{"compound": "Ni5ZrO4(BO3)2", "space_group": "Pmc2_1", "method": "DFT (r2SCAN)", "G [GPa]": 70, "Young's modulus of elasticity [GPa]": 184}
{"compound": "calcium indium oxide Ca3In2O6", "space_group": "Pmc2_1", "method": "hybrid DFT (HSE06)", "theoretical lowest direct bandgap [eV]": 3.84, "theoretical electronic band gap Eg with SOC included [eV]": 3.84, "theoretical density [g/cm3]": 5.07, "E_compound − E_competing phases [meV per atom]": 32}
{"compound": "Bi24PdAs7S48", "space_group": "P1", "method": "r2SCAN+rVV10", "E_f [eV per atom]": -0.33}
{"compound": "K2Hf2O5", "space_group": "Pnna", "method": "DFT (r2SCAN)", "G [GPa]": 47, "Young's modulus of elasticity [GPa]": 122}
{"compound": "tantalum molybdenum oxide Ta2Mo2O11", "space_group": "R-3m", "method": "r2SCAN+D4", "total magnetic moment per atom [Bohr magnetons per atom]": 0.00}
{"compound": "c-Zr3N4", "space_group": "I-43d", "system": "interstitial Ni", "method": "the study of a defect (r2SCAN, against HSE06's band edges)", "defect formation energy at mid-gap under the most favorable growth conditions [eV]": 4.21, "interstitial formation energy at mid-gap (elemental reference) [eV]": 4.21}
{"compound": "Rb2HgO2", "space_group": "I4/mmm", "method": "DD-r2SCANH with spin-orbit coupling", "theoretical E_gap [eV]": 5.03}
{"compound": "LiRh", "space_group": "Pm-3m", "method": "DFT (r2SCAN)", "remark": "with most of the surface rearranged", "equilibrium crystal shape (ECS) elongation": 1, "flatness of the equilibrium crystal habit": 1, "area fraction of the dominant facet family in the Wulff shape [%]": 93, "Wulff-shape surface energy Σγ_hkl A_hkl/ΣA_hkl [J/m2]": 0.98, "formation energy ΔEf for a 5 nm crystallite [eV per atom]": 0.163, "Wulff shape sphericity Ψ": 0.96}
{"compound": "Ba8Ag7CuTe8F8", "space_group": "I-4m2", "system": "(100) surface", "method": "r2SCAN+rVV10", "surface formation energy [J/m2]": 0.69}
{"compound": "intermetallic MgCoAl4 (0 1 1) surface", "space_group": "Pmma", "system": "no spin", "method": "DFT (r2SCAN)", "surface formation energy [J/m2]": 1.30}
{"compound": "intermetallic Ca2Pt4Zn3", "space_group": "Cmce", "system": "neutral vacancy on the Zn sublattice, Zn-rich", "method": "DFT (r2SCAN)", "energy of formation [eV]": 1.68}
{"compound": "4H-SiC", "space_group": "P63mc", "system": "Cr on Si's site", "method": "r2SCAN, against HSE06's band edges", "donor ionisation energy (EC − ED) [eV]": 2.64, "acceptor ionization energy ΔEA from the valence band edge [eV]": 2.68, "depth ΔE of the deepest defect level from the closer of Ec and Ev [eV]": 0.50}
{"compound": "cesium samarium oxide CsSmO2", "space_group": "P6_3/mmc", "method": "DFT (r2SCAN)", "remark": "4f moments left out", "total magnetic moment per atom [Bohr magnetons per atom]": 0.00}
{"compound": "Ag8Cu8Hg7MnGe8S32", "space_group": "I-4", "method": "DFT (r2SCAN)", "E_f [eV per atom]": -0.36}
{"compound": "silver tin selenide Ag2SnSe3", "space_group": "Cc", "method": "r2SCAN+rVV10", "cell volume per atom [A^3/atom]": 26.7}
{"compound": "intermetallic Ca4Ag3In", "space_group": "Pmm2", "method": "DFT (r2SCAN)", "theoretical E_gap [eV]": 0.00}